Calculated properties

isotropic Eliashberg theory in r2SCAN predicts that orthorhombic GaRh3Zr3 in Cmcm has a Tc (isotropic Migdal–Eliashberg) of 2.1 K.
isotropic Eliashberg theory in r2SCAN gives orthorhombic Ti6C4As in Cmcm a Tc (isotropic Migdal–Eliashberg) of 0.0 K.